Computed values

We ran DFT (r2SCAN) on Au$_4$In$_2$SnSb (space group Fmmm, #69) and found that its electrons per atom (filled shells, Sn 5s) is 1.7, its band centre from the Fermi level (filled shells, Sn 5s) is -7.10 eV, its electrons per atom (filled shells, Sn 5p) is 2.5, its band centre from the Fermi level (filled shells, Sn 5p) is -3.48 eV, its electrons per atom (filled shells, Sb 5s) is 1.8 and its band centre from the Fermi level (filled shells, Sb 5s) is -9.24 eV.
When Hf$_3$Mo$_2$Au (space group P4/mmm, #123) is calculated with DFT (r2SCAN), the electrons per atom (filled shells, Hf 5d) is 3.0, the band centre from the Fermi level (filled shells, Hf 5d) is -1.91 eV, the electrons per atom (filled shells, Mo 4d) is 5.4, the band centre from the Fermi level (filled shells, Mo 4d) is -1.54 eV, the electrons per atom (filled shells, Au 5d) is 9.5 and the band centre from the Fermi level (filled shells, Au 5d) is -5.51 eV.
When LuPtAs (space group P6$_3$/mmc, #194) is calculated with DFT (r2SCAN), the electrons per atom (filled shells, As 4s) is 1.5, the band centre from the Fermi level (filled shells, As 4s) is -12.10 eV, the electrons per atom (filled shells, As 4p) is 3.8 and the band centre from the Fermi level (filled shells, As 4p) is -4.13 eV.
When PbBi$_4$Te$_7$ (space group P$\bar{3}$m1, #164) is calculated with r²SCAN+rVV10, the electrons per atom (filled shells, Pb 6s) is 1.9, the band centre from the valence band top (filled shells, Pb 6s) is -7.73 eV, the electrons per atom (filled shells, Pb 6p) is 1.8, the electrons per atom (filled shells, Bi 6s) is 2.0, the band centre from the valence band top (filled shells, Bi 6s) is -10.88 eV and the electrons per atom (filled shells, Bi 6p) is 2.6.
When Pd$_2$As$_2$O$_7$ (space group C2/m, #12) is calculated with DFT (r2SCAN), the electrons per atom (filled shells, O 2p) is 4.9 and the band centre from the valence band top (filled shells, O 2p) is -4.21 eV.
We ran DFT (r2SCAN) on BaMg$_2$N$_2$ (space group P$\bar{3}$m1, #164) and found that its electrons per atom (filled shells, Ba 5p) is 5.9, its band centre from the valence band top (filled shells, Ba 5p) is -12.36 eV, its electrons per atom (filled shells, N 2p) is 5.0 and its band centre from the valence band top (filled shells, N 2p) is -1.20 eV.
We ran r²SCAN+rVV10 on C$_{17}$H$_{18}$BrO$_2$P (space group P$\bar{1}$, #2) and found that its electrons per atom (filled shells, C 2p) is 2.9, its band centre from the valence band top (filled shells, C 2p) is -4.12 eV, its electrons per atom (filled shells, H 1s) is 0.7, its band centre from the valence band top (filled shells, H 1s) is -5.11 eV, its electrons per atom (filled shells, P 3p) is 1.9 and its band centre from the valence band top (filled shells, P 3p) is -5.39 eV.
When LaMnNi$_4$ (space group Cmmm, #65) is calculated with DFT (r2SCAN), the electrons per atom (filled shells, La 5d) is 2.6, the band centre from the Fermi level (filled shells, La 5d) is -2.72 eV, the electrons per atom (filled shells, La 4f) is 0.2, the band centre from the Fermi level (filled shells, La 4f) is -1.80 eV, the electrons per atom (filled shells, Mn 3d) is 5.6 and the band centre from the Fermi level (filled shells, Mn 3d) is -2.87 eV.
When MnScInTe$_3$ (space group Cmcm, #63) is calculated with r²SCAN+rVV10, the electrons per atom (filled shells, Mn 3d) is 5.5, the band centre from the valence band top (filled shells, Mn 3d) is -3.34 eV, the electrons per atom (filled shells, Sc 3d) is 1.7, the band centre from the valence band top (filled shells, Sc 3d) is -2.34 eV, the electrons per atom (filled shells, In 5s) is 1.9 and the band centre from the valence band top (filled shells, In 5s) is -3.58 eV.
When CsTl3In2I6 (space group C2/m) is calculated with r²SCAN+rVV10, the electrons per atom (filled shells, Cs 5p) is 6.0, the band centre from the valence band top (filled shells, Cs 5p) is -8.13 eV, the electrons per atom (filled shells, Tl 6s) is 2.0, the band centre from the valence band top (filled shells, Tl 6s) is -4.52 eV, the electrons per atom (filled shells, Tl 6p) is 0.9 and the electrons per atom (filled shells, In 5s) is 2.0.
When AuSb$_2$As$_2$ (space group C2/m, #12) is calculated with r²SCAN+rVV10, the electrons per atom (filled shells, As 4s) is 1.8, the band centre from the Fermi level (filled shells, As 4s) is -10.80 eV, the electrons per atom (filled shells, As 4p) is 3.5 and the band centre from the Fermi level (filled shells, As 4p) is -3.37 eV.
When CsPd2Cl5 (space group Pnma) is calculated with r²SCAN+rVV10, the electrons per atom (filled shells, Cs 5p) is 6.0, the band centre from the valence band top (filled shells, Cs 5p) is -6.69 eV, the electrons per atom (filled shells, Pd 4d) is 8.8, the band centre from the valence band top (filled shells, Pd 4d) is -1.84 eV, the electrons per atom (filled shells, Cl 3p) is 5.4 and the band centre from the valence band top (filled shells, Cl 3p) is -2.76 eV.
When Ba$_4$As$_2$Te (space group I4$_1$/amd, #141) is calculated with r²SCAN+rVV10, the electrons per atom (filled shells, Te 5s) is 1.9, the band centre from the valence band top (filled shells, Te 5s) is -10.71 eV, the electrons per atom (filled shells, Te 5p) is 5.4 and the band centre from the valence band top (filled shells, Te 5p) is -2.51 eV.
We ran DFT (r2SCAN) on Ni$_2$Cu$_6$Au (space group R$\bar{3}$m, #166) and found that its electrons per atom (filled shells, Ni 3d) is 9.0, its band centre from the Fermi level (filled shells, Ni 3d) is -1.24 eV, its electrons per atom (filled shells, Cu 3d) is 9.8, its band centre from the Fermi level (filled shells, Cu 3d) is -2.87 eV, its electrons per atom (filled shells, Au 5d) is 9.7 and its band centre from the Fermi level (filled shells, Au 5d) is -5.26 eV.
We ran DFT (r2SCAN) on SrCaIr4 (space group F-43m) and found that its electrons per atom (filled shells, Ir 5d) is 8.1 and its band centre from the Fermi level (filled shells, Ir 5d) is -2.57 eV.
When ScTl (space group P4/mmm, #123) is calculated with DFT (r2SCAN), the electrons per atom (filled shells, Sc 3d) is 1.8, the band centre from the Fermi level (filled shells, Sc 3d) is -1.43 eV, the electrons per atom (filled shells, Tl 6s) is 1.3, the band centre from the Fermi level (filled shells, Tl 6s) is -7.03 eV, the electrons per atom (filled shells, Tl 6p) is 2.4 and the band centre from the Fermi level (filled shells, Tl 6p) is -2.52 eV.
We ran DFT (r2SCAN) on Ba2TaO3N (space group Cmcm) and found that its electrons per atom (filled shells, N 2p) is 4.3 and its band centre from the valence band top (filled shells, N 2p) is -2.22 eV.
When ZrCo4Ga3 (space group R-3m) is calculated with DFT (r2SCAN), the electrons per atom (filled shells, Zr 4d) is 3.3, the band centre from the Fermi level (filled shells, Zr 4d) is -3.05 eV, the electrons per atom (filled shells, Co 3d) is 7.9, the band centre from the Fermi level (filled shells, Co 3d) is -2.08 eV, the electrons per atom (filled shells, Ga 4s) is 1.1 and the band centre from the Fermi level (filled shells, Ga 4s) is -7.57 eV.
When ZrSn$_2$O$_6$ (space group P$\bar{3}$1m, #162) is calculated with DFT (r2SCAN), the electrons per atom (filled shells, O 2p) is 5.0 and the band centre from the valence band top (filled shells, O 2p) is -2.08 eV.
When Ca2IrPtGe4 (space group Amm2) is calculated with DFT (r2SCAN), the electrons per atom (filled shells, Ir 5d) is 8.2, the band centre from the Fermi level (filled shells, Ir 5d) is -3.07 eV, the electrons per atom (filled shells, Pt 5d) is 9.0, the band centre from the Fermi level (filled shells, Pt 5d) is -4.09 eV, the electrons per atom (filled shells, Ge 4s) is 1.6 and the band centre from the Fermi level (filled shells, Ge 4s) is -8.68 eV.
We ran DFT (r2SCAN) on YPd2Ga3 (space group Cmcm) and found that its electrons per atom (filled shells, Ga 4p) is 2.2 and its band centre from the Fermi level (filled shells, Ga 4p) is -3.50 eV.
When Sc$_4$Sb$_2$N (space group I4/mmm, #139) is calculated with DFT (r2SCAN), the electrons per atom (filled shells, Sc 3d) is 1.9, the band centre from the Fermi level (filled shells, Sc 3d) is -2.54 eV, the electrons per atom (filled shells, Sb 5s) is 1.6, the band centre from the Fermi level (filled shells, Sb 5s) is -10.33 eV, the electrons per atom (filled shells, Sb 5p) is 4.0 and the band centre from the Fermi level (filled shells, Sb 5p) is -3.50 eV.
When CaY$_2$GaN (space group P4/mmm, #123) is calculated with DFT (r2SCAN), the electrons per atom (filled shells, N 2p) is 4.4 and the band centre from the Fermi level (filled shells, N 2p) is -3.31 eV.
We ran r²SCAN+rVV10 on Na$_2$LiPbBr$_5$ (space group Cmc2$_1$, #36) and found that its electrons per atom (filled shells, Pb 6s) is 2.0, its band centre from the valence band top (filled shells, Pb 6s) is -6.38 eV, its electrons per atom (filled shells, Pb 6p) is 1.4, its electrons per atom (filled shells, Br 4p) is 5.6 and its band centre from the valence band top (filled shells, Br 4p) is -1.65 eV.
We ran DFT (r2SCAN) on TlRhMo$_2$O$_8$ (space group P$\bar{3}$m1, #164) and found that its electrons per atom (filled shells, Tl 6s) is 1.9, its band centre from the valence band top (filled shells, Tl 6s) is -3.04 eV, its electrons per atom (filled shells, Tl 6p) is 0.4, its band centre from the valence band top (filled shells, Tl 6p) is -3.83 eV, its electrons per atom (filled shells, Rh 4d) is 7.1 and its band centre from the valence band top (filled shells, Rh 4d) is -2.49 eV.
We ran r²SCAN+U on BaFeH2P3O11 (space group P1) and found that its electrons per atom (filled shells, Ba 5p) is 6.0, its band centre from the valence band top (filled shells, Ba 5p) is -10.13 eV, its electrons per atom (filled shells, Fe 3d) is 5.6, its band centre from the valence band top (filled shells, Fe 3d) is -5.75 eV, its electrons per atom (filled shells, H 1s) is 0.4 and its band centre from the valence band top (filled shells, H 1s) is -7.71 eV.
We ran DFT (r2SCAN) on KRaGdWO$_6$ (space group F$\bar{4}$3m, #216) and found that its electrons per atom (filled shells, W 5d) is 3.1, its band centre from the valence band top (filled shells, W 5d) is -3.87 eV, its electrons per atom (filled shells, O 2p) is 5.0 and its band centre from the valence band top (filled shells, O 2p) is -1.88 eV.
When Sr$_5$Ca$_2$Sn$_3$N$_2$ (space group Cmmm, #65) is calculated with DFT (r2SCAN), the electrons per atom (filled shells, Sn 5s) is 1.7, the band centre from the Fermi level (filled shells, Sn 5s) is -6.80 eV, the electrons per atom (filled shells, Sn 5p) is 3.8, the band centre from the Fermi level (filled shells, Sn 5p) is -1.47 eV, the electrons per atom (filled shells, N 2p) is 4.9 and the band centre from the Fermi level (filled shells, N 2p) is -1.61 eV.
We ran DFT (r2SCAN) on InV$_4$Se$_8$ (space group F$\bar{4}$3m, #216) and found that its electrons per atom (filled shells, In 5s) is 1.0, its band centre from the valence band top (filled shells, In 5s) is -6.80 eV, its electrons per atom (filled shells, In 5p) is 1.6, its electrons per atom (filled shells, V 3d) is 3.7, its band centre from the valence band top (filled shells, V 3d) is -2.01 eV and its electrons per atom (filled shells, Se 4p) is 4.5.
When Au$_{14}$ZnIn (space group P4/mmm, #123) is calculated with DFT (r2SCAN), the electrons per atom (filled shells, In 5p) is 2.6 and the band centre from the Fermi level (filled shells, In 5p) is -4.46 eV.
We ran r²SCAN+U on Na$_3$Cr(CO$_3$)(PO$_4$) (space group P2$_1$/m, #11) and found that its electrons per atom (filled shells, Cr 3d) is 4.4, its band centre from the valence band top (filled shells, Cr 3d) is -1.64 eV, its electrons per atom (filled shells, C 2p) is 1.4, its band centre from the valence band top (filled shells, C 2p) is -8.33 eV, its electrons per atom (filled shells, P 3p) is 1.1 and its band centre from the valence band top (filled shells, P 3p) is -7.52 eV.
When C$_{30}$H$_{32}$N$_6$NiO$_4$P$_2$S$_4$ (space group P$\bar{1}$, #2) is calculated with r²SCAN+rVV10, the electrons per atom (filled shells, N 2p) is 3.1, the band centre from the valence band top (filled shells, N 2p) is -5.44 eV, the electrons per atom (filled shells, H 1s) is 0.7, the band centre from the valence band top (filled shells, H 1s) is -6.40 eV, the electrons per atom (filled shells, Ni 3d) is 8.4 and the band centre from the valence band top (filled shells, Ni 3d) is -2.06 eV.